Simulation summary

Q: What does r2SCAN+rVV10 give for the reaction Ru(dmbd)(CO)3 → RuC9H10O3(NH2)* (in which the surface's Si-N bond parts, with what it took from the surface in brackets; Ru(dmbd)(CO)3 = tricarbonyl(2,3-dimethylbutadiene)ruthenium) at a full inhibitor layer of acetic acid (bound by AcOH + NH2* → C2H3O2* + NH3; 4.3 per nm²), less one molecule per cell, on non-crystalline Si3N4 with 4.3 surface NH2 and 4.3 surface NH per square nanometer (1.16 nm² supercell) (remark: an unconfirmed saddle; one patch of a glass that a learned potential made; the slab has a lower form)?
A: The d_TS(O–Si), reacting atoms is 2.10 Å, the d_TS(C–N), reacting atoms is 1.47 Å and the d_TS(Si–N), reacting atoms is 1.97 Å.